First-principles data

* bare amorphous Al2O3, Cl atom (bonded to Al of the surface) of reacted BCl3 (split into BCl2 (on Al and O) and Cl (on Al)), coverage 0.90 per nm²: HSE06 ΔSCF on r²SCAN+rVV10 geometries (remark: not checked against measurements; one small patch, and a learned potential made the glass; other products may be lower) core-level Cl 2p3/2 binding-energy shift (relative to Cl bonded to B in gaseous BCl3) -2.61 eV
* pristine (001) facet of m-HfO₂, Cl atom (bonded to Cl, and to O and Hf of the surface) of intact adsorbed Cl2, areal coverage of 0.95 per square nanometer: r²SCAN ΔSCF on r²SCAN+rVV10 geometries (remark: not checked against measurements; the surface is metastable, as it has a lower form; partly dissociated, with a bond stretched by over 18%; at best metastable, as a reacted form is lower; a bond of the surface opens; less sure, as electrons probably drifted into a level that the hole pulls down) core-level Cl 2p3/2 binding-energy shift (relative to Cl bonded to Cl in gaseous Cl2) -1.37 eV, final-state (screening) part of the Cl 2p3/2 shift (relative to Cl bonded to Cl in gaseous Cl2) -2.52 eV
* low-cristobalite SiO₂ (101) facet carrying trimethylsilyloxy groups at 2.4/nm² and OH at 2.4/nm², Cl atom (bonded to Si; accepting an H bond from O; one of 2 alike) of intact adsorbed SiCl2, areal coverage of 0.61 per square nanometer: PBEsol ΔSCF on r²SCAN+rVV10 geometries (remark: not checked against measurements; one of several forms of this termination; at best metastable, as a reacted form is lower) core-level Cl 2p3/2 binding-energy shift (relative to Cl bonded to Si in gaseous SiCl2) -2.31 eV